Computed values

Task: estimate the r2SCAN+rVV10//rev-vdW-DF2 result for CNH* ⟶ CN* + H* at the Si-terminated (011) facet of IrSi (lattice constants b < a < c) (remark: not checked against measurements).
Answer: ΔE of reaction with adsorbates at infinite separation 0.25 eV

Task: estimate the optB88-vdW//rev-vdW-DF2 result for Mo–acac bond cleavage in Mo(acac)2 adsorbed on Mo(321) yielding surface-bound Mo(acac) and acac fragments (acac: acetylacetonate) (remark: this method puts whole depositions too far uphill).
Answer: ΔE of reaction with adsorbates at infinite separation -0.74 eV